compound, symmetry, system, functional, remark, result
bixbyite yttrium sesquioxide, -, "substitutional F on the O site (F_O), ground-state structure at each charge state q", DD-r²SCAN, not checked against measurements, "relaxation volume (charge -1, Fermi level at the valence band top) 5.9 Å³; relaxation volume (charge -1, Fermi level at the conduction band bottom) 1.3 Å³; slope of the formation energy with tensile biaxial strain in the (001) plane (charge -1, Fermi level at the valence band top, minimum over orientations) -69 meV/%; slope of the formation energy with tensile biaxial strain in the (001) plane (charge -1, Fermi level at the valence band top, maximum over orientations) -47 meV/%; slope of the formation energy with tensile strain under uniaxial stress along [110] (charge -1, Fermi level at the valence band top, minimum over orientations) -28 meV/%; slope of the formation energy with tensile strain under uniaxial stress along [110] (charge -1, Fermi level at the valence band top, maximum over orientations) -14 meV/%"
monoclinic hafnium(IV) oxide, -, "substitutional Au on the Hf site (Au_Hf), ground-state structure at each charge state q", hybrid DFT (HSE06), not checked against measurements, "relaxation volume (charge +1, Fermi level at the valence band top) 0.2 Å³; relaxation volume (charge +1, Fermi level at the conduction band bottom) 0.3 Å³; slope of the formation energy with tensile biaxial strain in the (001) plane (charge +1, Fermi level at the valence band top) 106 meV/%; slope of the formation energy with tensile strain under uniaxial stress along [100] (charge +1, Fermi level at the valence band top) 23 meV/%"
Pd-Al compound PdAl, P2₁3, Pd monovacancy (V_Pd), DFT (r2SCAN), -, relaxation volume (128-site supercell) -3.9 Å³
theta-aluminum(III) oxide, C2/m, "W interstitial defect (Wᵢ), in the lowest-energy configuration along its migration path", DFT (PBEsol), a rival form or path lies close; not checked against measurements, "relaxation volume (charge +2, Fermi level at the valence band top) 21.3 Å³; relaxation volume (charge +2, Fermi level at the conduction band bottom) 35.6 Å³"